Simulation summary

CCSD(T)//ωB97X-D3(BJ) predicts that the process e⁻ + BCl$_2$(OSiH$_3$) → BCl$_2$ + SiH$_3$O⁻ (dissociative attachment, gas phase) (remark: not checked against measurements) has a thermochemical threshold energy at 0 K of 3.19 eV.

ωB97M-V//ωB97X-D3(BJ) predicts that the gas-phase ion-pair formation e⁻ + SnH2(vinyl) → SnH(vinyl)⁺ (rearranged) + H⁻ + e⁻ (remark: not checked against measurements) has a thermochemical threshold energy at 0 K of 7.76 eV.

B2GP-PLYP-D3(BJ)//ωB97X-D3(BJ) gives the gas-phase dissociative electron attachment e⁻ + Ta(CH2Ph)Cl4 → Ta(CH2Ph)Cl3⁻ + Cl (remark: not checked against measurements) a thermochemical threshold energy at 0 K of 1.92 eV.

PBE0-D3(BJ)//ωB97X-D3(BJ) predicts that electron-impact cracking of SiF$_2$ gas to SiF⁺ + F + 2e⁻ (remark: not checked against measurements) has a thermochemical threshold energy at 0 K of 13.92 eV.

CCSD(T)//ωB97X-D3(BJ) predicts that the gas-phase dissociative electron attachment e⁻ + ZrCp → Zr + Cp⁻ (remark: not checked against measurements; a ground state's spin is unsure; an atom's spin-orbit lowering may be too small) has a thermochemical threshold energy at 0 K of 2.22 eV.

ωB97M-V//ωB97X-D3(BJ) predicts that neutral loss of NO on electron ionization of gaseous Fe(CO)(NO) (products: Fe(CO)⁺ + NO + 2 e⁻) (remark: not checked against measurements; unsure, as CCSD(T) disagrees; spin-contaminated) has a thermochemical threshold energy at 0 K of 8.59 eV.

ωB97M-V//ωB97X-D3(BJ) predicts that the gas-phase dissociative ionization e⁻ + MgCl(NHtBu) → Mg(NHtBu) + Cl⁺ + 2 e⁻ (remark: not checked against measurements) has a thermochemical threshold energy at 0 K of 17.96 eV.

CCSD(T)//ωB97X-D3(BJ) predicts that the process SiHCl$_2$I(g) + e⁻ → SiHCl$_2$(g) + I⁺(g) + 2e⁻ (remark: not checked against measurements) has a thermochemical threshold energy at 0 K of 13.36 eV.

PBE0-D3(BJ)//ωB97X-D3(BJ) predicts that the gas-phase ion-pair formation e⁻ + MoO(Me-amd) → Mo(Me-amd)⁺ + O⁻ + e⁻ (Me-amd: N,N'-dimethylacetamidinato) (remark: not checked against measurements) has a thermochemical threshold energy at 0 K of 10.78 eV.

ωB97M-V//ωB97X-D3(BJ) gives neutral loss of AsH$_3$ on electron ionization of gaseous GaCl(AsH$_3$) (products: GaCl⁺ + AsH$_3$ + 2 e⁻) (remark: not checked against measurements) a thermochemical threshold energy at 0 K of 10.02 eV.

r²SCAN-D4//ωB97X-D3(BJ) gives the gas-phase dissociative electron attachment e⁻ + Zn(iPr) → Zn + iPr⁻ (remark: not checked against measurements) a thermochemical threshold energy at 0 K of 0.76 eV.

PBE0-D3(BJ)//ωB97X-D3(BJ) gives the reaction ScCl$_2$(NCO)(g) + e⁻ → ScCl$_2$(g) + NCO⁺(g) + 2e⁻ (remark: not checked against measurements) a thermochemical threshold energy at 0 K of 16.98 eV.

r²SCAN-D4//ωB97X-D3(BJ) predicts that the dissociative attachment of a free electron to GaClI (gas phase, products GaCl⁻ and I) (remark: not checked against measurements) has a thermochemical threshold energy at 0 K of 0.80 eV.

r²SCAN-D4//ωB97X-D3(BJ) predicts that the gas-phase dissociative electron attachment e⁻ + SiMe3(iPr) → SiMe3⁻ + iPr (remark: not checked against measurements) has a thermochemical threshold energy at 0 K of 2.54 eV.

ωB97M-V//ωB97X-D3(BJ) predicts that the gas-phase dissociative electron attachment e⁻ + GeEt4 → GeEt3 + C2H5⁻ (remark: not checked against measurements) has a thermochemical threshold energy at 0 K of 3.52 eV.

CCSD(T)//ωB97X-D3(BJ) predicts that the IrCl⁺ + PF$_3$⁻ channel in the electron-impact ion-pair dissociation of gas-phase IrCl(PF$_3$) (remark: not checked against measurements) has a thermochemical threshold energy at 0 K of 11.91 eV.

B2GP-PLYP-D3(BJ)//ωB97X-D3(BJ) gives the gas-phase dissociative ionization e⁻ + HfCl2(OtBu) → HfCl2 + OtBu⁺ (rearranged) + 2 e⁻ (remark: not checked against measurements; spin-contaminated) a thermochemical threshold energy at 0 K of 11.37 eV.

CCSD(T)//ωB97X-D3(BJ) gives SiH$_3$O⁻ formation via In atom loss upon electron attachment to gas-phase In(OSiH$_3$) (remark: not checked against measurements) a thermochemical threshold energy at 0 K of 1.24 eV.

B2GP-PLYP-D3(BJ)//ωB97X-D3(BJ) gives the gas-phase dissociative ionization e⁻ + AlCp → Al + Cp⁺ + 2 e⁻ (remark: not checked against measurements) a thermochemical threshold energy at 0 K of 12.19 eV.

PBE0-D3(BJ)//ωB97X-D3(BJ) gives the gas-phase dissociative electron attachment e⁻ + Ti(OtBu)3 → Ti(OtBu)2 + OtBu⁻ (remark: not checked against measurements) a thermochemical threshold energy at 0 K of 2.96 eV.

ωB97M-V//ωB97X-D3(BJ) predicts that electron-impact dissociative attachment of InHBr gas forming InH and Br⁻ (remark: not checked against measurements) has a thermochemical threshold energy at 0 K of -1.09 eV.

PBE0-D3(BJ)//ωB97X-D3(BJ) gives the process BF$_2$(NH$_2$)(g) + e⁻ → BF(NH$_2$)(g) + F⁺(g) + 2e⁻ (remark: not checked against measurements) a thermochemical threshold energy at 0 K of 24.53 eV.

B2GP-PLYP-D3(BJ)//ωB97X-D3(BJ) gives the process e⁻ + BCl(NH$_2$)$_2$ → BCl(NH$_2$) + NH$_2$⁻ (dissociative attachment, gas phase) (remark: not checked against measurements) a thermochemical threshold energy at 0 K of 4.80 eV.

ωB97M-V//ωB97X-D3(BJ) gives the gas-phase dissociative ionization e⁻ + C6H5I → Ph + I⁺ + 2 e⁻ (parent molecule: iodobenzene) a thermochemical threshold energy at 0 K of 13.15 eV.